r²SCAN run on monoclinic Na2Ho2B2TeO10 [P2_1/c] finished: ΔHf = -2.67 eV per atom
r²SCAN run on tetragonal Sr10CuRu4O20 [I4/m] finished: ΔHf = -2.34 eV per atom
r²SCAN run on tetragonal MgNbRu2 [P4/mmm] finished: ΔHf = -0.31 eV per atom
r2SCAN+rVV10 run on monoclinic K3NdPm2Te6 [C2/m] finished: ΔHf = -1.67 eV per atom
r²SCAN run on tetragonal VRh4Al5 [P4/mmm] finished: ΔHf = -0.97 eV per atom
r2SCAN+U run on triclinic Li2SrPuCl8 [P-1] finished: ΔHf = -2.19 eV per atom
r²SCAN run on tetragonal Sr2MgGa [P4/mmm] finished: ΔHf = -0.23 eV per atom
r²SCAN run on tetragonal Ca2La2Ir [P4/mmm] finished: ΔHf = -0.38 eV per atom
r²SCAN run on trigonal Y2MgRh3 [P-3m1] finished: ΔHf = -0.77 eV per atom
r²SCAN run on MgZn2-type GdOs2 finished: ΔHf = -0.25 eV per atom
r²SCAN run on gamma-Ga finished: ΔHf = 0.08 eV per atom
r2SCAN+U run on monoclinic Sr2Fe(BO3)2 [C2/m] finished: ΔHf = -2.82 eV per atom
r²SCAN run on tetragonal Sc4TiAu5 [P4/mmm] finished: ΔHf = -0.76 eV per atom
r²SCAN run on tetragonal MgNi8 [I4/mmm] finished: ΔHf = 0.01 eV per atom
r²SCAN run on monoclinic PdAl3 [P2_1/m] finished: ΔHf = -0.46 eV per atom
r²SCAN run on tetragonal Pd2Ag [I4/mmm] finished: ΔHf = -0.04 eV per atom
r²SCAN run on trigonal Fe2Co3Ga [P-3m1] finished: ΔHf = -0.25 eV per atom
r2SCAN+rVV10 run on orthorhombic La4RhSe3 [Cmmm] finished: ΔHf = -1.86 eV per atom
r²SCAN run on cubic Y4CrGa12 [Im-3m] finished: ΔHf = -0.54 eV per atom
r²SCAN run on tetragonal La2Rh5Zn2Bi [P4/mbm] finished: ΔHf = -0.60 eV per atom
r²SCAN run on monoclinic Hf8ON2 [C2/m] finished: ΔHf = -1.26 eV per atom
r²SCAN run on monoclinic NbCo2B2 [P2_1/m] finished: ΔHf = -0.43 eV per atom
r2SCAN+U+rVV10 run on NaV2Br6 [C2/m] finished: ΔHf = -1.25 eV per atom
r²SCAN run on monoclinic Na3CePu2S6 [C2/m] finished: ΔHf = -1.99 eV per atom
r²SCAN run on orthorhombic AgAuF4 [Fddd] finished: ΔHf = -1.25 eV per atom
r²SCAN run on tetragonal NbPd12Au3 [P4/mmm] finished: ΔHf = -0.19 eV per atom
r²SCAN run on hexagonal La2Ni3Ge [P-6m2] finished: ΔHf = -0.50 eV per atom
r²SCAN run on Ti3CAsN [P-3m1] finished: ΔHf = -1.29 eV per atom
r²SCAN run on orthorhombic Np2ClF6 [Immm] finished: ΔHf = -3.82 eV per atom
r²SCAN run on rhombohedral Ni2RuIrAl4 [R-3m] finished: ΔHf = -0.77 eV per atom
r2SCAN+rVV10 run on monoclinic C12H16Cu3N16O2 [C2/m] finished: ΔHf = 0.00 eV per atom
r²SCAN run on Ru5PdAl6 [Immm] finished: ΔHf = -0.80 eV per atom